Calculated properties

CaBe2P2 (P-3m1)
functional: r²SCAN's harmonic phonons, and in part a learned potential's expansion of a structure that it relaxed and DFT didn't
band-gap ZPR with r2SCAN phonons: -76 meV
vibrational correction to the static bandgap at room temperature from r2SCAN lattice dynamics: -91 meV
band gap temperature coefficient near 300 K (r2SCAN phonons): -0.119 meV/K